DFT results

Formula; Symmetry; System; Method; Result
SrCuSeF; P4/nmm; +0.75% biaxial strain in the (001) plane; DFT (PBEsol); "median optical excitation energy 5.080 eV; E(ε) − E(0) 0.528 meV atom⁻¹; half-trace of the in-plane stress tensor (compression negative) 0.762 GPa"
MgSiO₃ post-perovskite; -; under 4.5 GPa pressure; r2SCAN meta-GGA; median optical excitation energy 14.68 eV